Simulation summary

r2SCAN run on (1 1 0) CuSbOSe surface (Aem2), top layer Sb, then Se finished: displacement of surface antimony atoms away from the middle of the slab = -0.65 Å
r2SCAN run on (10-11) Sr3GaRhO6 surface (R-3c), top layer a half-occupied layer of Rh, then O finished: displacement of surface rhodium atoms away from the middle of the slab = -0.08 Å
r2SCAN run on (2 0 1) Sc2Ni2In surface (P4/mbm), top layer Ni, then Sc finished: displacement of surface nickel atoms away from the middle of the slab = -0.30 Å
r2SCAN+rVV10 run on (0 1 1) C10H20CaN2O8S2 surface (P-1), top layer O, then 2 H finished: displacement of surface oxygen atoms away from the middle of the slab = 0.01 Å
r2SCAN run on La3CuO2S3 (Pnma), (100) surface, ending in S over LaO finished: displacement of surface sulfur atoms away from the middle of the slab = -0.13 Å
r2SCAN run on Sr3In2O6 (I4/mmm), (001) surface, ending in O over Sr finished: displacement of surface oxygen atoms away from the middle of the slab = 0.00 Å
r2SCAN run on Ba3CaSb2O9 (C2/c), (001) surface, ending in half a plane of BaO over O and Sb finished: displacement of surface barium atoms away from the middle of the slab = 0.03 Å, displacement of surface oxygen atoms away from the middle of the slab = -0.45 Å
r2SCAN run on Au2InGa (P21/m), (100) surface, ending in 2 Au over In finished: displacement of surface gold atoms away from the middle of the slab = -0.12 Å
r2SCAN run on (1 1 4) GdBi2O4Cl surface (P4/mmm), top layer BiO2, then GdCl finished: displacement of surface bismuth atoms away from the middle of the slab = 0.01 Å, displacement of surface oxygen atoms away from the middle of the slab = -0.11 Å
r2SCAN run on (0 0 1) Sm5Ir2 surface (C2/c), top layer a half-occupied layer of Sm, then Sm and SmIr finished: displacement of surface samarium atoms away from the middle of the slab = -0.14 Å
r2SCAN run on (1 0 -1) Ba2Cu2Cd2S5 surface (C2/m), top layer Cd, then S finished: displacement of surface cadmium atoms away from the middle of the slab = -0.50 Å
r2SCAN run on (0 1 1) CaBiVO5 surface (Pbca), top layer O, then O, CaV, O, O and BiO2 finished: displacement of surface oxygen atoms away from the middle of the slab = -0.76 Å